Calculated properties

DFT-r2SCAN run on Ba6IrPt2Au (R3) finished: modulus of elasticity in shear = 10.4 GPa, E = 27.7 GPa, Poisson ratio (ν) = 0.33, mass per unit volume = 6.75 g/cc, B = 27.4 GPa, AU = 0.23
DFT-r2SCAN run on garnet-type Ca3Ga2Ge3O12 finished: n(Ga 4s) per atom summed over filled states = 0.5, Ga 4s-band center vs. VBM (occupied states) = -5.75 eV, n(Ga 4p) per atom summed over filled states = 0.8, Ga 4p-band center vs. VBM (occupied states) = -3.56 eV, n(Ge 4s) per atom summed over filled states = 0.6, Ge 4s-band center vs. VBM (occupied states) = -6.63 eV